Crystal  Space group  Functional  Shear modulus [GPa]  Modulus of elasticity in tension [GPa]
MnZrO3 (manganese zirconium oxide)  R-3  r2SCAN+U  56  150